| crystal | symmetry | case | method | remark | result |
|---|---|---|---|---|---|
| gallium(III) phosphide | F-43m, No. 216 | selenium on a phosphorus site at a coherent twin boundary (CTB) on (111), polar rotation twin boundary, defect charge +1, with respect to the same defect in the bulk on the lower-energy side | r2SCAN (VASP) | not checked against measurements; uncertain by about 0.005 eV from the potential step across the fault | segregation energy in a hexagonally stacked layer 1.2 Å from the fault centre towards the cation face -0.026 eV; relative energy of the site in a cubic-stacked layer 2.0 Å from the fault centre towards the anion-terminated face -0.001 eV; segregation energy in a cubic-stacked layer 4.3 Å from the fault centre towards the cation face 0.004 eV; relative energy of the site in a cubic-stacked layer 5.1 Å from the fault centre towards the anion-terminated face -0.001 eV; segregation energy in a cubic-stacked layer 7.5 Å from the fault centre towards the cation face 0.003 eV |
| gallium(III) arsenide | F-43m, No. 216 | Ca_Ga at the (110) APB, after in-plane rigid-body translation from the ideal structure, charge state -1, relative to the same site in the bulk | PBEsol on rescaled r2SCAN geometries (VASP) | not checked against measurements; the reference site may not be converged | site energy ΔE with a coordination shell of 1 Ga and 3 As, 0.9 Å from the central plane of the planar defect 0.764 eV; site energy ΔE for 4-fold As coordination, 3.0 Å from the central plane of the planar defect -0.241 eV |
| carborundum | P6_3mc, No. 186 | one C atom replacing one Si atom at the (3,1)-type single Shockley SF on (0001), 4H, Zhdanov notation read toward the Si face, charge state 0, relative to the same defect on the bulk cubic site | HSE06 on r2SCAN geometries (VASP) | not checked against measurements | relative energy of the site in a cubic-stacked layer 0.9 Å from the fault centre towards the anion-terminated face 0.021 eV; segregation energy in a hexagonally stacked layer 1.6 Å from the fault centre towards the cation face 0.050 eV; relative energy of the site in a cubic-stacked layer 3.5 Å from the fault centre towards the anion-terminated face -0.009 eV |
| Ge | Fd-3m | Tl on Ge's site at the extrinsic stacking fault on (111), charge -1, relative to its site in the bulk | r2SCAN (VASP) | not checked against measurements | segregation energy in a cubic-stacked layer 1.2 Å from the fault centre 0.014 eV; site energy at 2.0 Å from the fault center (hexagonal stacking) -0.030 eV; site energy at 4.5 Å from the fault center (hexagonal stacking) -0.034 eV; segregation energy in a cubic-stacked layer 5.3 Å from the fault centre 0.002 eV; segregation energy in a cubic-stacked layer 8.6 Å from the fault centre 0.004 eV |
| aluminium | Fm-3m, No. 225 | indium on an aluminum site at a coherent twin boundary (CTB) on (111), with respect to the same site in the bulk | PBEsol on rescaled r2SCAN geometries (VASP) | not checked against measurements | site energy at 0.0 Å from the fault center (hexagonal stacking) -0.051 eV; segregation energy in a cubic-stacked layer 2.3 Å from the fault centre -0.004 eV |
| elemental silicon | Fd-3m, No. 227 | aluminum on a silicon site at a coherent twin boundary (CTB) on (111), 0 charge state, dopant plus its carrier as at high doping levels, with respect to its bulk site | HSE06 on r2SCAN geometries (VASP) | not checked against measurements; the cell has little or no gap | site energy at 1.2 Å from the fault center (hexagonal stacking) -0.068 eV; segregation energy in a cubic-stacked layer 2.0 Å from the fault centre -0.060 eV |